Computed values

melt-quenched amorphous Nb-Ge-Ga-O (cation ratio Nb:Ge:Ga = 76:13:11) | r2SCAN with HSE06's shift (remark: a learned potential made the glass) | calculated Tauc optical gap: 4.27 eV | n at 633 nm: 2.014
amorphous Si91O9 at 2.335 g/cm³ | r2SCAN+rVV10 (remark: a learned potential made the glass) | E-modulus: 111 GPa | mean coordination: 3.81 | avg. bond length: 2.290 Å | ΔE_f: -0.120 eV per atom | mean normal stress (positive in compression): 0.21 GPa
a-Co4Zr | r2SCAN meta-GGA (remark: a learned potential made the glass) | gravimetric density: 8.307 g/cm^3 | avg. bond length: 2.655 Å | ΔE_f: -0.0304 eV per atom
amorphous Hf49Sc22Y18Zr11 oxide | r2SCAN meta-GGA (remark: a learned potential made the glass) | static relative permittivity: 21.0
melt-quenched amorphous As-Sb-Se-S (29 at.% Sb, 28 at.% Se and 6 at.% S, balance As) | r2SCAN with HSE06's shift (remark: a learned potential made the glass) | n at 1550 nm: 3.980
melt-quenched amorphous silicon lanthanum oxide (Si0.6La0.4O1.8) | a learned potential | specific mass: 4.040 g/cm^3 | atom density: 67.29 atoms/nm³ | cation coordination number (average): 5.266
amorphous Sb46Se54 | r2SCAN with HSE06's shift (remark: a learned potential made the glass; this method failed a lab check: Tauc gap, between like materials) | calculated Tauc optical gap: 1.01 eV
amorphous Hf oxynitride with 39% N | r2SCAN meta-GGA (remark: a learned potential made the glass) | static relative permittivity: 23.9
melt-quenched amorphous SiBON (37.2 at.% Si, 2 at.% B, 28 at.% O and 32.9 at.% N) | r2SCAN+rVV10 (remark: a learned potential made the glass) | gravimetric density: 2.791 g/cm^3 | E-modulus: 175 GPa | avg. CN of cations: 3.96 | avg. bond length: 1.687 Å | ΔE_f: -1.82 eV per atom
melt-quenched amorphous aluminum zirconium tantalum oxide (Al0.52Zr0.41Ta0.07O1.775) | r2SCAN meta-GGA (remark: a learned potential made the glass) | static relative permittivity: 15.9
melt-quenched amorphous Ge-Te-Sb-Se-Si (30.8 at.% Te, 14 at.% Sb, 9.2 at.% Se and 6 at.% Si, balance Ge) | r2SCAN+D3 (remark: a learned potential made the glass) | formation energy E_f: 0.0517 eV per atom
melt-quenched amorphous calcium silicon oxide (Ca0.5Si0.5O1.5) | r2SCAN with HSE06's shift (remark: a learned potential made the glass) | calculated Tauc optical gap: 6.25 eV | n at 633 nm: 1.640
amorphous In93Zn7 oxide | r2SCAN+rVV10 (remark: a learned potential made the glass) | gravimetric density: 6.777 g/cm^3 | E-modulus: 106 GPa | avg. CN of cations: 5.49 | avg. bond length: 2.152 Å | ΔE_f: -1.76 eV per atom
amorphous Ti91Al9 oxide | r2SCAN meta-GGA (remark: a learned potential made the glass) | static relative permittivity: 31.9
melt-quenched amorphous Se-As-Ge (22 at.% As and 14 at.% Ge, balance Se) | r2SCAN meta-GGA (remark: a learned potential made the glass) | static relative permittivity: 9.79
melt-quenched amorphous Te-As (48 at.% As, balance Te) | a learned potential | specific mass: 5.357 g/cm^3 | atom density: 31.53 atoms/nm³ | mean coordination number ⟨r⟩: 2.622
melt-quenched amorphous AlHfON (24.4 at.% Al, 14.9 at.% Hf, 49.2 at.% O and 11.5 at.% N) | r2SCAN+rVV10 (remark: a learned potential made the glass) | gravimetric density: 6.092 g/cm^3 | E-modulus: 159 GPa | avg. CN of cations: 5.09 | avg. bond length: 1.961 Å | ΔE_f: -3.01 eV per atom
melt-quenched amorphous SiSrON (31.9 at.% Si, 10.1 at.% Sr, 26.1 at.% O and 31.9 at.% N) | r2SCAN with HSE06's shift (remark: a learned potential made the glass) | calculated Tauc optical gap: 4.69 eV | n at 633 nm: 1.807
amorphous Co55B22Hf18Sc5 | r2SCAN meta-GGA (remark: a learned potential made the glass) | gravimetric density: 9.709 g/cm^3 | mean coordination: 11.8 | avg. bond length: 2.549 Å | ΔE_f: -0.210 eV per atom
amorphous Hf61Ba39 oxynitride with 44% N | r2SCAN+rVV10 (remark: a learned potential made the glass) | gravimetric density: 7.594 g/cm^3 | E-modulus: 75.9 GPa | avg. CN of cations: 5.60 | avg. bond length: 2.391 Å | ΔE_f: -2.60 eV per atom
melt-quenched amorphous Si-La-O (cation ratio Si:La = 85:15) | r2SCAN meta-GGA (remark: a learned potential made the glass) | static relative permittivity: 6.25
melt-quenched amorphous In-Ge-O (cation ratio In:Ge = 87:13) | r2SCAN meta-GGA (remark: a learned potential made the glass) | static relative permittivity: 14.6
melt-quenched amorphous AlHfON (22.3 at.% Al, 19 at.% Hf, 32.8 at.% O and 25.8 at.% N) | r2SCAN with HSE06's shift (remark: a learned potential made the glass) | calculated Tauc optical gap: 3.75 eV | n at 633 nm: 2.169
amorphous Nb54Ta37Si9 oxide | r2SCAN with HSE06's shift (remark: a learned potential made the glass) | calculated Tauc optical gap: 4.32 eV | n at 633 nm: 2.063
amorphous Hf58Al24Sr18 oxide | r2SCAN+rVV10 (remark: a learned potential made the glass) | gravimetric density: 7.184 g/cm^3 | E-modulus: 122 GPa | avg. CN of cations: 5.99 | avg. bond length: 2.163 Å | ΔE_f: -3.56 eV per atom
melt-quenched amorphous germanium hafnium titanium bismuth oxide (Ge0.64Hf0.21Ti0.09Bi0.06O1.97) | r2SCAN with HSE06's shift (remark: a learned potential made the glass) | calculated Tauc optical gap: 4.47 eV | n at 633 nm: 1.868
melt-quenched amorphous Te-Sb-Ge (36 at.% Sb and 10 at.% Ge, balance Te) | r2SCAN with HSE06's shift (remark: a learned potential made the glass; this method failed a lab check: Tauc gap, between like materials) | calculated Tauc optical gap: 0.616 eV
melt-quenched amorphous SiCaON (25.3 at.% Si, 13.1 at.% Ca, 57.3 at.% O and 4.3 at.% N) | r2SCAN with HSE06's shift (remark: a learned potential made the glass) | calculated Tauc optical gap: 6.18 eV | n at 633 nm: 1.608
melt-quenched amorphous zinc tin gallium oxide (Zn0.66Sn0.21Ga0.13O1.275) | r2SCAN meta-GGA (remark: a learned potential made the glass) | static relative permittivity: 13.6
melt-quenched amorphous Se-Ge-Sb (17 at.% Ge and 11 at.% Sb, balance Se) | r2SCAN+rVV10 (remark: a learned potential made the glass) | gravimetric density: 4.447 g/cm^3 | E-modulus: 14.3 GPa | mean coordination: 2.47 | avg. bond length: 2.447 Å | ΔE_f: -0.143 eV per atom
melt-quenched amorphous Se-As-Ge-S (39 at.% As, 8 at.% Ge and 7 at.% S, balance Se) | r2SCAN+rVV10 (remark: a learned potential made the glass) | gravimetric density: 4.232 g/cm^3 | E-modulus: 16.3 GPa | mean coordination: 2.56 | avg. bond length: 2.410 Å | ΔE_f: -0.0675 eV per atom
amorphous H48Si45N7 at 2.091 g/cm³ | r2SCAN meta-GGA (remark: a learned potential made the glass) | static relative permittivity: 10.5